2H-MoS2 in P63/mmc, Fe substituting for Mo, 1 in 8 by r2SCAN (remark: doubtful: it includes the strain energy of another functional's geometry) → substitution energy 3.26 eV
orthorhombic strontium zirconium telluride SrZrTe₆ in Amm2 by PBE+D3(BJ) → unit-cell parameter a 4.288 Å, b lattice parameter 4.288 Å, lattice parameter c 25.26 Å, mass density 6.753 g/cm³, mean nearest-neighbor separation 3.063 Å, average layer-to-layer distance 12.63 Å
β-gallium selenide in P6₃/mmc, Cuᵢ⁰ defect, simulation box of 32 atoms by PBE+D3(BJ) → maximum host-atom displacement 0.105 Å
monoclinic GeSi₂N₄ in P2₁/m by HSE03 → theoretical energy band gap 5.10 eV
tetragonal tin copper oxide SnCuO₂ in P4mm by PBE+D3(BJ) → unit-cell parameter a 3.864 Å, mass density 5.935 g/cm³, mean nearest-neighbor separation 2.037 Å, average layer-to-layer distance 4.014 Å
WMoTe4 in Pmmn by rVV10 → formation energy per atom -0.08 eV atom⁻¹
Tl2O in R-3m, sheet, 4 layers by LDA → electron affinity 4.29 eV
tetragonal cadmium zinc telluride CdZn₂Te₃(1 0 0) slab in I4̄m2, film thickness 8.8 Å by PBEsol → electron affinity 3.56 eV